Simulation summary

* V_Ge near the fully strained Si0.75Ge0.25/Si(001) heterointerface, 2.1 Å deep in Si0.75Ge0.25, measured from interface 1, 4-fold coordinated by Si: HISS (remark: one site in one model; shallow levels aren't counted; a nearby site is lower; a lower state of another sort isn't counted) preferred charge state in the p-type limit (Fermi level at the Si0.75Ge0.25 VBM) 1 e, q (EF at Si0.75Ge0.25 CBM) -2 e
* N on Si's site near the interface of HfO2/SiO2 on Si0.75Ge0.25(001) strained to Si, depth 2.7 Å in Si0.75Ge0.25 from interface 1, upper Si0.75Ge0.25(001)/SiO2 interface: TASK (remark: one site in one model; shallow levels aren't counted) preferred charge state in the p-type limit (Fermi level at the Si0.75Ge0.25 VBM) 0.00 e, q (EF at Si0.75Ge0.25 CBM) -1 e